Simulation summary

Formula & Symmetry & System & Method & Remark & Result & measured \\
\hline
Ti3Se4(010) slab & C2/m & 8.7 Å film & optPBE-vdW & - & density of states within about 0.2 eV of the Fermi level 0.912 states/eV per atom & - \\
Na2HgF4 & C2/m & - & BEEF-vdW & - & calculated band gap 2.67 eV & - \\
BaSrMgZnN & Pmmm & - & DFT-HSE06 & - & formation energy -0.23 eV per atom & - \\
NiCu4 & I4/mmm & - & DFT-r2SCAN & - & lattice constant a 2.515 Å; lattice constant c 17.70 Å & - \\
Cd4HgS2Se3 & R3m & - & DFT-r2SCAN & - & electron effective mass 0.07 electron masses & - \\
Be2Si2As3P & C2 & - & DFT (LDA) & doubtful: it includes the strain energy of another functional's geometry & energy of mixing from BeSiP2 and BeSiAs2 in the I-42d structure 3.176 meV/atom & - \\
LaCr6S8 & R-3 & Se_S (3-fold site), 1 in 16 & DFT-HSE06 & - & density of states within about 0.4 eV of the Fermi level 0.270 states/eV per atom & - \\
Ca2CrTaO6 & C2/m & V_Cr^{0}, 40-atom cell, from the pure elements & DFT-PBEsol & not the ground state & formation energy 5.92 eV & - \\
monoclinic Ba2MgSi2O7 & - & - & DFT-PBEsol & - & calculated widest gap near the Fermi level 4.551 eV; calculated gap between filled and empty levels 4.551 eV & Ba2MgSi2O7 (phase not stated): band gap = 7.44 eV (approximate, host of Eu-doped phosphor, photoluminescence excitation) \\
Cu3Ga3Se2Te4 & C2 & - & DFT-HSE06 & - & calculated widest gap near the Fermi level 1.270 eV; calculated gap between filled and empty levels 1.270 eV & - \\
ZrWSi & - & film, in (001) orientation,, about 8 Å thick (on the ordered crystal's own axes), with Ti for the outermost Zr & DFT-r2SCAN & - & work function 4.48 eV & - \\
Pd4CuSn & C2/m & (010) surface, 8.6 Å film & SOGGA & - & work function 4.47 eV & - \\